* Ti3Ni3Ge2Si (space group No. 189): BEEF-vdW (remark: doubtful: it includes the strain energy of another functional's geometry) formation energy per atom -0.7 eV/atom
* Sr5CaZn4 intermetallic (space group No. 123): DFT-HSE06 (remark: doubtful: it includes the strain energy of another functional's geometry) formation energy per atom -0.1 eV/atom
* Mg2Ru2Sn (space group P4/mbm): DFT-PBEsol formation energy per atom 0.0 eV/atom
* Al6P2As3Sb (space group Pmm2): PBEsol+D3(BJ) (remark: doubtful: it includes the strain energy of another functional's geometry) formation energy per atom -0.3 eV/atom
* δ-FeAl3Si2 (space group No. 60): DFT-HSE06 (remark: doubtful: it includes the strain energy of another functional's geometry) formation energy per atom -0.1 eV/atom
* PdAl4Si (space group I41/amd): DFT-HSE06 (remark: doubtful: it includes the strain energy of another functional's geometry) formation energy per atom -0.4 eV/atom
* SnSi8C (space group No. 8): mBEEF (remark: doubtful: it includes the strain energy of another functional's geometry) formation energy per atom 0.2 eV/atom
* SiSTe (space group No. 14): r²SCAN+D3(BJ) formation energy per atom -0.4 eV/atom
* Ta3Pt4 intermetallic (space group No. 139): DFT-PBEsol formation energy per atom -0.7 eV/atom
* Zr3NbTa2Au4 intermetallic (space group No. 38): PET-MAD-S 1.6 (machine-learned potential) formation energy per atom -0.3 eV/atom
* magnesium vanadium sulfide (MgV4S8) (space group No. 216): DFT-PBEsol formation energy per atom -1.0 eV/atom
* tin germanide (SnGe) (space group No. 12): DFT-r2SCAN formation energy per atom 0.0 eV/atom
* hafnium aluminum carbide (Hf3AlC) (space group No. 63): r²SCAN+SOC (remark: doubtful: it includes the strain energy of another functional's geometry) formation energy per atom -0.7 eV/atom
* TaNb3W4 intermetallic (space group No. 47): DFT-HSE06 formation energy per atom 0.0 eV/atom
* Sc8As2SeS5 (space group No. 71): PET-OMAD-S (machine-learned potential) formation energy per atom -1.8 eV/atom
* titanium niobium germanide (Ti2NbGe6) (space group No. 21): DFT-HSE06 (remark: doubtful: it includes the strain energy of another functional's geometry) formation energy per atom -0.4 eV/atom
* Cd8Hg2TeS3Se6 (space group Pm): DFT-PBEsol formation energy per atom -0.5 eV/atom
* beta-B3Si: MACE-MPA-0 (machine-learned potential) formation energy per atom -0.1 eV/atom
* TaSe4 (space group P4/mcc): MACE-MPA-0 (machine-learned potential) formation energy per atom -0.5 eV/atom
* hafnium niobium molybdenum nitride (HfNb3Mo2N6) (space group No. 156): DFT-HSE06 formation energy per atom -0.9 eV/atom
* hafnium titanium tin selenide (HfTiSnSe6) (space group No. 8): r²SCAN+D3(BJ) formation energy per atom -1.1 eV/atom
* LuHCl (space group No. 166): HSE06+D3(BJ) (remark: doubtful: it includes the strain energy of another functional's geometry) formation energy per atom -1.6 eV/atom
* Fe4CoPdNi2 (space group I4mm): DFT-r2SCAN formation energy per atom -0.1 eV/atom
* GeSi5 (space group No. 31): DFT-r2SCAN formation energy per atom 0.0 eV/atom